Computed values

hcp Ru(10-11) with one adsorbed Cl atom per cell (cut with its top layer 0.34 Å above the next, 105 Å² surface cell) was studied in r2SCAN meta-GGA, where its mean Ru-Cl nearest-neighbour distance for bonds between added atoms and the substrate equals 2.45 Å.